DFT results

rutile GeO₂, Si_Ge–V_Ge center, charge -2, spin 1, about C1 symmetry, nucleus: Ge with 6 O at 1.85 to 1.91 Å, 1.91 Å from the atom with the most spin by r2SCAN on HSE06 geometries → nuclear quadrupole coupling constant C_Q of ⁷³Ge 12.0 MHz, integrated spin magnetization in the atom's Voronoi volume -0.009 electrons
monoclinic ZrO2 (space group P21/c), Ge on Zr's site next to Nb on Zr's site, charge -2, spin 1/2, about C1 symmetry, nucleus: Ge with 3 O at 1.95 to 2.02 Å, part of the defect, 3.09 Å from the atom with the most spin by HSE → nuclear quadrupole coupling constant C_Q of ⁷³Ge 51.0 MHz, nuclear quadrupole coupling asymmetry η 0.35, integrated spin magnetization in the atom's Voronoi volume 0.001 electrons, PAW-sphere s spin population of the atom -0.001 electrons, PAW-sphere p spin population of the atom 0.002 electrons